At the AM05 level, the (11-20) surface of MgCuAs [P3m1] (8.2 Å film) shows a valence band maximum below the vacuum level of 4.20 eV.
According to HSE06, a neutral Re-on-Se antisite in Re2SeTe3 [P-1] (36-atom cell, from the pure elements) (remark: doubtful: it includes the strain energy of another functional's geometry) has a formation energy E_f of 5.48 eV.